{"compound": "D022 Pd3Ta", "space_group": "I4/mmm, no. 139", "method": "DFT-PBEsol", "ab-plane electron-phonon resistivity at 300 K [μΩ cm]": 8.872, "300 K lattice-scattering resistivity along c [μΩ cm]": 11.88, "λ_ep": 0.170, "electronic MFP λ_e (T = 300 K) [nm]": 16.27}
{"compound": "Ag2BaGa3", "space_group": "P6/mmm, no. 191", "method": "DFT-r2SCAN", "ab-plane electron-phonon resistivity at 300 K [μΩ cm]": 27.47, "300 K lattice-scattering resistivity along c [μΩ cm]": 19.83, "λ_ep": 0.725, "electronic MFP λ_e (T = 300 K) [nm]": 5.839}
{"compound": "AgLaCuGa2", "space_group": "I-4m2", "system": "on the lattice of MgLaCuGa2", "method": "DFT-PBEsol", "ab-plane electron-phonon resistivity at 300 K [μΩ cm]": 38.13, "300 K lattice-scattering resistivity along c [μΩ cm]": 32.02, "λ_ep": 0.657, "electronic MFP λ_e (T = 300 K) [nm]": 4.006}
{"compound": "Si3Ti2", "space_group": "P63/mmc, no. 194", "method": "DFT-r2SCAN", "ab-plane electron-phonon resistivity at 300 K [μΩ cm]": 71.19, "300 K lattice-scattering resistivity along c [μΩ cm]": 43.27, "λ_ep": 0.397, "electronic MFP λ_e (T = 300 K) [nm]": 7.156}
{"compound": "Na5Sn2", "space_group": "R-3m, no. 166", "method": "DFT-PBEsol", "ab-plane electron-phonon resistivity at 300 K [μΩ cm]": 28.31, "300 K lattice-scattering resistivity along c [μΩ cm]": 49.03, "λ_ep": 0.234, "electronic MFP λ_e (T = 300 K) [nm]": 11.76}
{"compound": "YCo2Ge2", "space_group": "I4/mmm", "method": "DFT-PBEsol", "ab-plane electron-phonon resistivity at 300 K [μΩ cm]": 23.07, "300 K lattice-scattering resistivity along c [μΩ cm]": 10.99, "λ_ep": 0.203, "electronic MFP λ_e (T = 300 K) [nm]": 9.009}
{"compound": "Pd6ScZr", "space_group": "P4/mmm, no. 123", "method": "DFT-r2SCAN", "ab-plane electron-phonon resistivity at 300 K [μΩ cm]": 6.705, "300 K lattice-scattering resistivity along c [μΩ cm]": 8.423, "λ_ep": 0.081, "electronic MFP λ_e (T = 300 K) [nm]": 39.40}
{"compound": "Al3Ni2Ru", "space_group": "P4/mmm, no. 123", "method": "DFT-r2SCAN", "ab-plane electron-phonon resistivity at 300 K [μΩ cm]": 7.756, "300 K lattice-scattering resistivity along c [μΩ cm]": 13.48, "λ_ep": 0.220, "electronic MFP λ_e (T = 300 K) [nm]": 17.16}
{"compound": "Al2TaZn", "space_group": "I-4m2, no. 119", "system": "on the lattice of WZnAl2", "method": "DFT-r2SCAN", "ab-plane electron-phonon resistivity at 300 K [μΩ cm]": 12.37, "300 K lattice-scattering resistivity along c [μΩ cm]": 10.63, "λ_ep": 0.216, "electronic MFP λ_e (T = 300 K) [nm]": 13.76}
{"compound": "Cu3Se2", "space_group": "R32, no. 155", "system": "on the lattice of Pd3Se2", "method": "DFT-r2SCAN", "remark": "doubtful", "ab-plane electron-phonon resistivity at 300 K [μΩ cm]": 225.8, "300 K lattice-scattering resistivity along c [μΩ cm]": 285.7, "λ_ep": 1.555, "electronic MFP λ_e (T = 300 K) [nm]": 1.039}
{"compound": "NbZn2Mg", "space_group": "P4/mmm", "system": "on the lattice of NbZn2Al", "method": "DFT-PBEsol", "ab-plane electron-phonon resistivity at 300 K [μΩ cm]": 11.88, "300 K lattice-scattering resistivity along c [μΩ cm]": 12.81, "λ_ep": 0.172, "electronic MFP λ_e (T = 300 K) [nm]": 13.99}
{"compound": "AlCu3", "space_group": "P4/mmm, no. 123", "method": "DFT-r2SCAN", "ab-plane electron-phonon resistivity at 300 K [μΩ cm]": 4.006, "300 K lattice-scattering resistivity along c [μΩ cm]": 4.134, "λ_ep": 0.283, "electronic MFP λ_e (T = 300 K) [nm]": 18.63}
{"compound": "Au3Nb2Ta", "space_group": "P4/mmm, no. 123", "system": "on the lattice of TaNb2Rh3", "method": "DFT-PBEsol", "ab-plane electron-phonon resistivity at 300 K [μΩ cm]": 7.915, "300 K lattice-scattering resistivity along c [μΩ cm]": 14.08, "λ_ep": 0.368, "electronic MFP λ_e (T = 300 K) [nm]": 9.437}
{"compound": "Al8YZr3", "space_group": "R3m, no. 160", "method": "DFT-r2SCAN", "remark": "doubtful", "ab-plane electron-phonon resistivity at 300 K [μΩ cm]": 35.47, "300 K lattice-scattering resistivity along c [μΩ cm]": 32.45, "λ_ep": 0.134, "electronic MFP λ_e (T = 300 K) [nm]": 10.04}
{"compound": "AlCW2", "space_group": "P63/mmc, no. 194", "method": "DFT-r2SCAN", "ab-plane electron-phonon resistivity at 300 K [μΩ cm]": 29.52, "300 K lattice-scattering resistivity along c [μΩ cm]": 50.49, "λ_ep": 0.796, "electronic MFP λ_e (T = 300 K) [nm]": 3.166}
{"compound": "TiRuCu2", "space_group": "P4/mmm", "method": "DFT-r2SCAN", "ab-plane electron-phonon resistivity at 300 K [μΩ cm]": 15.29, "300 K lattice-scattering resistivity along c [μΩ cm]": 12.13, "λ_ep": 0.090, "electronic MFP λ_e (T = 300 K) [nm]": 28.16}
{"compound": "ordered Sc2In0.5Al0.5", "space_group": "P-6m2, no. 187", "method": "DFT-r2SCAN", "ab-plane electron-phonon resistivity at 300 K [μΩ cm]": 100.6, "300 K lattice-scattering resistivity along c [μΩ cm]": 48.32, "λ_ep": 0.489, "electronic MFP λ_e (T = 300 K) [nm]": 2.180}
{"compound": "CN4Zr5", "space_group": "P-6m2, no. 187", "system": "on the lattice of Nb5CN4", "method": "DFT-r2SCAN", "ab-plane electron-phonon resistivity at 300 K [μΩ cm]": 49.75, "300 K lattice-scattering resistivity along c [μΩ cm]": 27.88, "λ_ep": 0.674, "electronic MFP λ_e (T = 300 K) [nm]": 3.691}
{"compound": "Ge2IrNi2Pd", "space_group": "P4mm, no. 99", "method": "DFT-r2SCAN", "ab-plane electron-phonon resistivity at 300 K [μΩ cm]": 35.84, "300 K lattice-scattering resistivity along c [μΩ cm]": 37.37, "λ_ep": 0.357, "electronic MFP λ_e (T = 300 K) [nm]": 4.954}
{"compound": "Ti3Mo3Ge2Si", "space_group": "P-62m", "method": "DFT-r2SCAN", "remark": "doubtful", "ab-plane electron-phonon resistivity at 300 K [μΩ cm]": 206.6, "300 K lattice-scattering resistivity along c [μΩ cm]": 60.86, "λ_ep": 1.126, "electronic MFP λ_e (T = 300 K) [nm]": 1.415}
{"compound": "GaInMg5", "space_group": "P4/mmm, no. 123", "method": "DFT-r2SCAN", "ab-plane electron-phonon resistivity at 300 K [μΩ cm]": 8.851, "300 K lattice-scattering resistivity along c [μΩ cm]": 8.101, "λ_ep": 0.324, "electronic MFP λ_e (T = 300 K) [nm]": 16.60}
{"compound": "LaZn2Al2", "space_group": "I4/mmm", "method": "DFT-r2SCAN", "ab-plane electron-phonon resistivity at 300 K [μΩ cm]": 11.57, "300 K lattice-scattering resistivity along c [μΩ cm]": 22.75, "λ_ep": 0.280, "electronic MFP λ_e (T = 300 K) [nm]": 13.29}
{"compound": "SrRuP", "space_group": "P4/nmm", "method": "DFT-r2SCAN", "ab-plane electron-phonon resistivity at 300 K [μΩ cm]": 27.27, "300 K lattice-scattering resistivity along c [μΩ cm]": 60.86, "λ_ep": 0.244, "electronic MFP λ_e (T = 300 K) [nm]": 10.63}
{"compound": "Ga5NiSc", "space_group": "P4/mmm, no. 123", "method": "DFT-PBEsol", "ab-plane electron-phonon resistivity at 300 K [μΩ cm]": 11.01, "300 K lattice-scattering resistivity along c [μΩ cm]": 25.95, "λ_ep": 0.386, "electronic MFP λ_e (T = 300 K) [nm]": 9.020}